First-principles data

compound	space group	system	functional	remark	result
Hf<sub>6</sub>Sn<sub>2</sub>Zn	-	slab model of the (10-10) surface, ~13 Å thick, indexed on the ordered crystal's axes, outermost Sn replaced by Pb	r2SCAN	doubtful: the average over energy may be far from the value at the Fermi level itself, and can even change the other way	N(E) within ~0.2 eV of E<sub>F</sub> 0.927 states/eV per atom
MgScZr2	-	(110) film, about 9 Å thick, with Zn for the outermost Mg	vdW-DF2	-	N(E) within ~0.2 eV of E<sub>F</sub> 1.358 states/eV per atom
MoNb<sub>2</sub>Zr	P4/mmm	-	r²SCAN-L	-	N(E) within ~0.2 eV of E<sub>F</sub> 1.227 states/eV per atom; Fermi-surface average of v<sub>F</sub> 4.123 10⁵ m/s
(110)-oriented CrMo<sub>4</sub>Ta<sub>3</sub> surface	P4/mmm	11.1 Å thin film	PBEsol	-	N(E) within ~0.2 eV of E<sub>F</sub> 0.762 states/eV per atom